Calculated properties

When the (11-20) face of In2S3 [R-3c] (13.1-Å-thick slab) is calculated with MACE-MPA-0 (machine-learned potential), the surface energy γ is 0.4 J m⁻².
When the (0001) face of Ti3W4 [R-3m] (12.7-Å-thick slab) is calculated with r²SCAN, the surface energy γ is 3.3 J m⁻².
When the (100) face of Hf2CoSn [P21/m] (10.9-Å-thick slab) is calculated with r2SCAN+rVV10 (remark: doubtful: it includes the strain energy of another functional's geometry), the surface energy γ is 1.6 J m⁻².
When the (100) face of FrAgF5 [C2/m] (8.9-Å-thick slab) is calculated with PET-MAD-S 1.6 (machine-learned potential), the surface energy γ is 0.2 J m⁻².
When the (11-20) face of CsScMnBr6 [P312] (10.2-Å-thick slab) is calculated with HSE, the surface energy γ is 0.1 J m⁻².
We ran rev-vdW-DF2 on the (11-20) surface of YSeF [P63/mmc] (5.9 Å film) (remark: doubtful: it includes the strain energy of another functional's geometry) and found that its surface energy γ is 1.0 J m⁻².
When the (10-10) face of La2PtSe [R-3m] (12.0-Å-thick slab) is calculated with HSE (remark: doubtful: it includes the strain energy of another functional's geometry), the surface energy γ is 1.0 J m⁻².
When the (110) face of Ti3Cu2 [I4/mmm] (6.5-Å-thick slab) is calculated with HISS (remark: doubtful: it includes the strain energy of another functional's geometry), the surface energy γ is 1.9 J m⁻².
We ran GGA-PBEsol on the (100) face of Sr5N2Se2 [C2/m] (11.5-Å-thick slab) and found that its surface energy γ is 0.4 J m⁻².
When the (100) face of ScNiC2 [P4/nmm] (8.3-Å-thick slab) is calculated with MACE-MPA-0 (machine-learned potential), the surface energy γ is 1.7 J m⁻².
We ran r2SCAN+D3(BJ)-ATM on the (11-20) face of YGaGe [P3m1] (8.2-Å-thick slab) (remark: doubtful: the cells may differ in a second way, such as a distortion that only some of them made, so their differences needn't come from the stated change) and found that its surface energy γ is 1.1 J m⁻².
When the (110) surface of La3NTeSe [P21/m] (3.8 Å film) is calculated with LDA (remark: doubtful: it includes the strain energy of another functional's geometry), the surface energy γ is 0.8 J m⁻².
When the (11-20) face of Ti2Ta2Ru3Cu [R3m] (10.9-Å-thick slab) is calculated with MACE-MPA-0 (machine-learned potential), the surface energy γ is 1.9 J m⁻².
We ran r²SCAN on the (110) face of Nb3W2Mo [P4mm] (6.8-Å-thick slab) and found that its surface energy γ is 2.9 J m⁻².
Measurements on ZnTe (F-43m) find a surface energy of 0.56 J/m² ((110) face, fracture energy, fracture experiments). We ran vdW-DF2 on the (100) face of ZnTe [P42/mnm] (11.1-Å-thick slab) (remark: doubtful: it includes the strain energy of another functional's geometry) and found that its surface energy γ is 0.1 J m⁻².
When the (100) face of Sc2MnGe2 [P4/mbm] (9.8-Å-thick slab) is calculated with GGA-PBEsol (remark: not the ground state), the surface energy γ is 1.9 J m⁻².
When the (100) surface of BaZn2Si2 [I4/mmm] (6.7 Å film) is calculated with r²SCAN, the surface energy γ is 0.9 J m⁻².
We ran PET-MAD-S 1.6 (machine-learned potential) on the (11-20) face of SrPdGa2 [R-3m] (8.6-Å-thick slab) and found that its surface energy γ is 1.0 J m⁻².
When the (10-10) surface of RuCo3 [P-3m1] (4.4 Å film) is calculated with HSE (remark: doubtful: it includes the strain energy of another functional's geometry), the surface energy γ is 2.0 J m⁻².
When the (100) face of orthorhombic MoB (4.7-Å-thick slab) is calculated with vdW-DF3-opt2 (remark: doubtful: it includes the strain energy of another functional's geometry), the surface energy γ is 4.0 J m⁻².
We ran r²SCAN on the (110) face of Hf2Pt2AlSb [I-42d] (4.4-Å-thick slab) and found that its surface energy γ is 1.8 J m⁻².
When the (110) face of Nb3Au [P4/mmm] (11.9-Å-thick slab) is calculated with r2SCAN+SOC (remark: doubtful: it includes the strain energy of another functional's geometry), the surface energy γ is 2.0 J m⁻².
We ran MACE-MPA-0 (machine-learned potential) on the (100) face of LaScRhSi2 [I-4m2] (6.2-Å-thick slab) and found that its surface energy γ is 1.4 J m⁻².
We ran r²SCAN on the (100) face of BaPd2Ag4 [I4/mmm] (3.5-Å-thick slab) and found that its surface energy γ is 1.1 J m⁻².
When the (010) face of LaTaN2O [Pbcm] (11.2-Å-thick slab) is calculated with GGA-PBEsol, the surface energy γ is 1.4 J m⁻².
When the (001) surface of CuTeSe [P213] (6.3 Å film) is calculated with GGA-PBEsol, the surface energy γ is 0.2 J m⁻².
When the (100) surface of MgPb4S4Se [Imm2] (6.1 Å film) is calculated with HSE (remark: doubtful: it includes the strain energy of another functional's geometry), the surface energy γ is 0.7 J m⁻².
We ran LDA on the (110) surface of IrRh4 [I4/m] (8.5 Å film) (remark: doubtful: it includes the strain energy of another functional's geometry) and found that its surface energy γ is 3.4 J m⁻².
When the (100) surface of In2Sn5 [Immm] (6.7 Å film) is calculated with HSE (remark: doubtful: it includes the strain energy of another functional's geometry), the surface energy γ is 0.3 J m⁻².
We ran GGA-PBEsol on the (001) face of SrCaAg [C2/m] (7.2-Å-thick slab) and found that its surface energy γ is 0.6 J m⁻².
When the (010) surface of SrHOBr [C2/m] (8.5 Å film) is calculated with MS1 (remark: doubtful: it includes the strain energy of another functional's geometry), the surface energy γ is 0.4 J m⁻².
We ran r²SCAN on the (001) face of Tl2ZnF4 [I4/mmm] (13.8-Å-thick slab) and found that its surface energy γ is 0.1 J m⁻².